Simulation summary

crystal; space group; system; theory; remark; result
Li2SnO3; Cmmm; -; DFT-r2SCAN; -; volume per atom 10 Å³ per atom
monoclinic ordered Hg₀.₂₅Zn₀.₇₅Te; Cm, No. 8; -; DFT-HSE06; -; average distance d_avg from Te to the 4 nearest atoms 2.709 Å
rhombohedral ordered Mg₀.₄Hg₀.₆Se₀.₆Te₀.₄; R3m, No. 160; -; B3PW91; -; calculated lowest direct band-gap energy E_dir 0.337 eV
tetragonal InHfZn; I4mm, No. 107; -; r2SCAN+rVV10; -; "ρλ figure of merit for basal-plane transport 10.18 10⁻¹⁶ Ω m²; c-axis resistivity scaling figure of merit (ρ_0λ) 28.25 10⁻¹⁶ Ω m²"
monoclinic ordered SiS₀.₅Te₀.₅Se; Cm, No. 8; -; optPBE-vdW; -; minimum optical phonon frequency ω_min at the Γ point (imaginary modes negative) 47.94 1/cm
tetragonal Pb₂TiNbO₆; P4/mmm, No. 123; +1% (001) biaxial strain; CHGNet 0.3.0 (machine-learned potential); -; minimum optical phonon frequency ω_min at the Γ point (imaginary modes negative) -109.5 1/cm
LaAg2SnGe; I4mm; -; DFT-PBEsol; -; "ρλ figure of merit for basal-plane transport 23.37 10⁻¹⁶ Ω m²; c-axis resistivity scaling figure of merit (ρ_0λ) 24.46 10⁻¹⁶ Ω m²; ν_H 0.293; aggregate compressional wave velocity V_P 4.106 km/s; transverse wave speed c_T in a polycrystalline solid 2.220 km/s; Debye temperature (elastic) 263.3 K"
rhombohedral ordered Hg₀.₄Zn₀.₆Se₀.₈Te₀.₂; R3m, No. 160; -0.5% (0001) biaxial strain; SevenNet-l3i5+D3(BJ) (machine-learned potential); without LO-TO splitting; highest optical phonon frequency at Γ 218 1/cm
rhombohedral ordered IrPTe₀.₇₅S₀.₂₅; R3, No. 146; -; DFT-HSE06; -; volume per atom 18 Å³ per atom
Zr3VC2N2; R-3m; -; DFT-PBEsol; "not the ground state; doubtful"; "DOS near E_F (about ±0.2 eV) 0.357 states/eV per atom; VRH shear modulus G 176.2 GPa; Hill-averaged Young's modulus 431.3 GPa; elastic modulus C11 483.9 GPa; elastic modulus C12 144.0 GPa; elastic modulus C13 154.2 GPa"
NaBaAgSnS4; I-4; at 3 GPa; DFT-PBEsol; -; static dielectric constant ε_0 12
CdSnPAs; I212121; +2% biaxial strain in the (100) plane; PET-OMAD-S (machine-learned potential); -; minimum optical phonon frequency ω_min at the Γ point (imaginary modes negative) 51.90 1/cm
tetragonal La₂ZnO₄; I4/mmm, No. 139; -; PET-OMat-S (machine-learned potential); -; incompressibility 122 GPa
orthorhombic titanium orthosilicate; Cmmm, No. 65; external pressure of 10 GPa; DFT-PBEsol; -; calculated band gap 1.1 eV
tetragonal YCo₂Ag; P4/mmm, No. 123; -; MACE-MPA-0 (machine-learned potential); -; "VRH shear modulus G 40.84 GPa; Hill-averaged Young's modulus 108.6 GPa; elastic modulus C11 153.9 GPa; elastic modulus C12 76.16 GPa; elastic modulus C13 94.35 GPa; elastic modulus C33 120.7 GPa"
monoclinic ordered Mg₀.₂₅Cd₀.₅Hg₀.₂₅S₀.₅Se₀.₅; Pm, No. 6; -; DFT-r2SCAN; -; conduction-band effective mass 0.13 mₑ
tetragonal indium monoxide; I4/mmm, No. 139; external pressure of 4 GPa; DFT-r2SCAN; -; "cell parameter a 3.872 Å; lattice constant c 9.403 Å; crystal density 6.164 g cm⁻³; mean nearest-neighbour distance 2.176 Å; shortest center-to-vertex distance in the In coordination polyhedron 2.176 Å; d_max from In to its first coordination shell 2.176 Å"
monoclinic PdNb₂S₄Te₂; C2/m, No. 12; -; rVV10; -; volume per atom 22 Å³ per atom
tetragonal lead scandium niobate; P4/mmm, No. 123; -; BEEF-vdW; -; formation enthalpy -2.3 eV atom⁻¹
LaCu4Zn2; I4/mmm; -; PET-OMat-S (machine-learned potential); -; incompressibility 88 GPa
orthorhombic ordered ZnSe₀.₇₅Te₀.₂₅; Pmm2, No. 25; -; BEEF-vdW; doubtful: it relaxed to a cell whose proportions differ from the given one's by over 8%; volume per atom 27 Å³ per atom
Cd3ZnSeTe3; R3m; -; DFT-PBEsol; -; incompressibility 45 GPa
cubic Pt₃Ge; Pm3̄m, No. 221; in the Ni₃Ge lattice; DFT-r2SCAN; -; "mean nearest-neighbour distance 2.498 Å; avg. NN distance at the Pt site (12 neighbors) 2.498 Å"
rhombohedral ordered Sr₀.₅Ca₀.₅BiO₃; R3, No. 146; -; N12; -; incompressibility 88 GPa